Computed values

Crystal	Space group	Functional	Linear dichroism of the O K edge [Mb]	Depth of the O K edge's first peak under the conduction band by the Bethe-Salpeter equation [eV]
SbNOF6	#4	BSE on r2SCAN	9.51	7.8